Q: What does HSE06 on r²SCAN geometries give for an O atom (bonded to 1 In, 1 Ga and 2 Zn; 2.39 Å from the defect) at an O vacancy holding one H (charge +1; as H on metal; the missing O was bonded to 1 In, 2 Ga and 1 Zn; nearest metals Zn at 2.0 Å, Ga at 2.2 Å, In at 2.3 Å, Zn at 3.3 Å and Ga at 3.4 Å) in amorphous InGaZnO₄ (a-InGaZnO₄) (remark: such values missed their lab check; a learned potential made the glass; includes a lasting rearrangement of the glass)?
A: The ¹⁷O QCC (C_Q) is 3.80 MHz.